{"compound": "Li2FeO2", "space_group": "C2/m", "method": "r2SCAN+U", "modulus of rigidity [GPa]": 65, "modulus of elasticity in tension [GPa]": 162}